Simulation summary

compound, space group, method, result
LaY3Mo4O14, P-1, DFT-HSE06, computed least direct gap 1.13 eV
BaIn2PaCl8, Pmmm, DFT-HSE06, computed least direct gap 2.76 eV
Tutton salt K2Zn(SeO4)2·6H2O, -, DFT-HSE06, computed least direct gap 6.07 eV; computed band gap with spin-orbit coupling 6.05 eV
CuCoGaO4, Imma, DFT-HSE06, computed least direct gap 1.64 eV